Computed values

formula	space group	system	theory	remark	hole effective mass m$_{h}$* harmonically averaged over directions [m0]
WMoTe4	P-6m2	at 3 GPa	rev-vdW-DF2	doubtful	1.372
MoTe$_{4}$Br	P$\bar{1}$	at 1 GPa	r2SCAN+rVV10	doubtful	0.833
AgVO$_{3}$	Fd$\bar{3}$m	on the lattice of AgTaO3	DFT-r2SCAN	-	0.877
ordered CuIn$_{0.5}$Ga$_{0.5}$O$_{2}$	Imm2	-	DFT (LDA)	doubtful	2.949